{"compound": "Ba2AsPBr2", "space_group": "P1", "system": "3/3 superlattice", "method": "GGA-PBEsol", "mean distance from P to its 2 nearest neighbours [Å]": 2.716}
{"compound": "BiAg2Ba2As", "space_group": "P-6m2", "system": "1/1 superlattice", "method": "GGA-PBEsol", "bulk modulus [GPa]": 45}
{"compound": "PbSn", "space_group": "P4/nmm", "system": "2/2 superlattice", "method": "GGA-PBE", "volume [Å³/atom]": 30.0}
{"compound": "AlInCdS4", "system": "2D form, bilayer, 0° twist, S over deeper-lying S", "method": "RPBE+D3", "remark": "doubtful", "ionization energy [eV]": 5.00}
{"compound": "ZnSnTe2", "system": "2D form, bilayer, parallel stacking, Te over Zn", "method": "HSEsol", "computed band gap [eV]": 0.77}
{"compound": "Bi2SSe2", "system": "2D form, bilayer, 0° twist, Se atop Se", "method": "PBE+D3(BJ)", "electron affinity [eV]": 4.99}
{"compound": "FeMgS2O8", "space_group": "C2/m", "system": "1/1 superlattice", "method": "GGA-PBEsol", "net magnetic moment [μB/atom]": 0.33}
{"compound": "GeBi2SeTe3", "system": "2D form, double layer, interlayer rotation 180°, Te at the Bi top site", "method": "GGA-PBEsol", "remark": "doubtful", "work function [eV]": 4.21}
{"compound": "ThNBr (thorium nitride bromide)", "space_group": "P4/nmm", "method": "PET-MAD-S 1.6 (machine-learned potential)", "bulk modulus [GPa]": 53}
{"compound": "Sn4S4Se3Te", "space_group": "P3m1", "method": "revPBE+D3(BJ)", "remark": "doubtful: it includes the strain energy of another functional's geometry", "formation energy [eV/atom]": -0.44}
{"compound": "PtPdTe2S2", "space_group": "Pm", "method": "GGA-PBEsol", "density of states within about 0.4 eV of the Fermi level [states/eV per atom]": 0.351}
{"compound": "NiPdPtCo", "space_group": "Pmmm", "method": "GGA-PBEsol", "net magnetic moment [μB/atom]": 0.88}